Ta2Nb3VC3 (tantalum niobium vanadium carbide) (space group P3m1, #156) was studied in PBEsol+DMFT, where its max. long-lived d moment (PM state) equals 0.126 Bohr magnetons and its largest instantaneous d-shell moment m_inst equals 1.788 Bohr magnetons.
Within PBEsol+DMFT, a Cl dopant on a S site in PdBiS (palladium bismuth sulfide) (space group P2_13, #198) (1 out of 8) is found to have a max. long-lived d moment (PM state) of 0.028 Bohr magnetons and a largest instantaneous d-shell moment m_inst of 0.799 Bohr magnetons.